compound	symmetry	system	theory	remark	result
PtPdAgGa	P4mm	-	MS-PBEl	-	density of states within about 0.4 eV of the Fermi energy 0.260 states/eV per atom
Y2Rh3PdGa4	C222	La-for-Y substitution (La_Y), 1/6 substitution	SG4	-	density of states within about 0.4 eV of the Fermi energy 0.552 states/eV per atom
HfWTi2O8	P-4m2	Mo-for-W substitution (Mo_W), 1/4 substitution	MS-B86bl	-	density of states within about 0.4 eV of the Fermi energy 0.187 states/eV per atom
Sc5Co2Ag	Fmmm	-	HSE06 hybrid DFT	-	density of states within about 0.4 eV of the Fermi energy 0.731 states/eV per atom
rocksalt HfC	Fm-3m	-	rev-vdW-DF2	-	density of states within about 0.4 eV of the Fermi energy 0.141 states/eV per atom
A15 V3Ir	Pm-3n	-	r2SCAN meta-GGA	-	density of states within about 0.4 eV of the Fermi energy 0.704 states/eV per atom
LaAuAgGe2	I-4m2	Ni-for-Au substitution (Ni_Au), doped with 20% nickel	MS0	-	density of states within about 0.4 eV of the Fermi energy 0.300 states/eV per atom
HfRh2Zn	Fm-3m	-	HSE06 hybrid DFT	-	density of states within about 0.4 eV of the Fermi energy 0.165 states/eV per atom
Nb6CS7	Pm	large pair separation	GGA-PBEsol	-	density of states within about 0.4 eV of the Fermi energy 0.433 states/eV per atom
ScNbRuRh	F-43m	neutral Sc on the Ru site (Sc_Ru), cell size N_atoms = 32	HSE12s	-	density of states within about 0.4 eV of the Fermi energy 0.721 states/eV per atom
BaAg4As2	P4_2/mnm	S-for-As substitution (S_As), 1/8 substitution	MGGAC	-	density of states within about 0.4 eV of the Fermi energy 0.171 states/eV per atom
SrCo4O8	R-3m	neutral O vacancy (V_O) (site 1 of 2), cell size N_atoms = 26	GGA-PBEsol	-	density of states within about 0.4 eV of the Fermi energy 0.765 states/eV per atom; spin polarization ratio near the Fermi energy -42.55 %; net μ_spin per cell 3.848 μ_B; highest spin moment of any atom 0.423 μ_B
Zr2CoNi	P2_1/m	-	LAK	-	density of states within about 0.4 eV of the Fermi energy 0.767 states/eV per atom
Fe3Pt4In	Pmmm	-	GGA-PBEsol	-	density of states within about 0.4 eV of the Fermi energy 0.714 states/eV per atom; spin polarization ratio near the Fermi energy -47.31 %; highest spin moment of any atom 3.008 μ_B
Y5SnS4	I4/m	Se-for-S substitution (Se_S), 1/12 substitution	r2SCAN meta-GGA	-	density of states within about 0.4 eV of the Fermi energy 0.383 states/eV per atom
YGeS	I4/mmm	Bi substituting for Ge, 1 in 10	r2SCAN meta-GGA	-	density of states within about 0.4 eV of the Fermi energy 0.313 states/eV per atom
ordered Ta0.875Nb0.125N	P-6m2	-	optB88-vdW	-	density of states within about 0.4 eV of the Fermi energy 0.175 states/eV per atom
W3AlO8	P-1	-	GGA-PBEsol	-	density of states within about 0.4 eV of the Fermi energy 0.307 states/eV per atom
VF3	Pm-3m	neutral F self-interstitial (F_i), cell size N_atoms = 32	r²SCAN+rVV10	doubtful: the cell isn't fully relaxed	density of states within about 0.4 eV of the Fermi energy 0.703 states/eV per atom; spin polarization ratio near the Fermi energy 95.98 %; net μ_spin per cell 15 μ_B; highest spin moment of any atom 1.586 μ_B
CoAu3Ni3	Imm2	-	HISS	doubtful: the cells may be in different spin or electronic states, so their differences needn't come from the stated change	density of states within about 0.4 eV of the Fermi energy 0.255 states/eV per atom; spin polarization ratio near the Fermi energy -25.28 %
monteponite (CdO)	-	-	optB86b-vdW+U	-	density of states within about 0.4 eV of the Fermi energy 0.279 states/eV per atom
W2Pt6CuAg3	I4mm	-	DFT-LDA	-	density of states within about 0.4 eV of the Fermi energy 0.643 states/eV per atom
CuAlSe2	R3m	Pb-for-Al substitution (Pb_Al), 1/7 substitution	r2SCAN meta-GGA	-	density of states within about 0.4 eV of the Fermi energy 0.168 states/eV per atom
Ti6Al2N	P-3m1	Ga-for-Al substitution (Ga_Al), 1/6 substitution	optB88-vdW	-	density of states within about 0.4 eV of the Fermi energy 1.023 states/eV per atom